DFT results

At the r²SCAN level, CHN (space group I4mm) (at 2 GPa) shows a theoretical E_gap of 6.88 eV.
According to PBEsol+DMFT, CdCr2VO6 (space group R3, No. 146) has a largest paramagnetic-state d-shell local moment at long times of 2.901 Bohr magnetons and a largest instantaneous d-electron local moment of 3.050 Bohr magnetons.
At the HISS level, Fe3CoPdIr (space group P3m1) shows a magnetization M of 2.13 μ_B/atom.
According to HSE06, Ni2Ge (space group P6_3/mmc, No. 194) (+1.6% axial strain in the [11-20] direction) has a theoretical E_gap of 0.00 eV.
According to PBEsol, Rh2NiCuAl4 (space group Amm2) has a density of states N(E) averaged over approximately EF ± 0.2 eV of 0.381 states/eV per atom.
According to r²SCAN, LuTe (space group P6_3/mmc, No. 194) (remark: doubtful) has a density of states N(E) averaged over approximately EF ± 0.2 eV of 0.370 states/eV per atom.
According to PBEsol, NbCu3 (space group I4/mmm) has an atomic volume of 13.0 Å3/atom.
At the PET-OMat-S (machine-learned potential) level, Mg8S3Se4Te (space group P4/mmm, No. 123) (remark: without LO-TO splitting) shows a highest Γ-point phonon frequency of 341 cm-1.
At the r²SCAN level, Sr2TaO4 (space group I4/mmm, No. 139) (-1.5% axial strain in the [100] direction) shows a cell parameter along the c axis of 12.71 Å, a density ρ of 6.872 g/cm^3, a mean nearest-neighbour distance of 2.138 Å, a shortest O–neighbor distance in the first coordination shell of 1.982 Å, a distance from O to its farthest first-shell neighbor of 2.058 Å and a mean transverse strain ε_trans of 0.310 %.
At the PBEsol level, Fe5Co2Pd (space group I-4m2) (+1.5% biaxial strain in the (001) plane, other dimensions held) shows a magnetization M of 2.12 μ_B/atom.
At the PET-OMat-S (machine-learned potential) level, Mn6Pd5Ni (space group Immm, No. 71) (remark: not the ground state) shows a compression modulus of 117 GPa.
At the HSE06 level, ZrV3O6 (space group R-3) (on the lattice of ZrNb3O6) shows a mean nearest-neighbour distance of 2.000 Å and a mean distance d_avg of the 5 nearest atoms from the V site of 2.048 Å.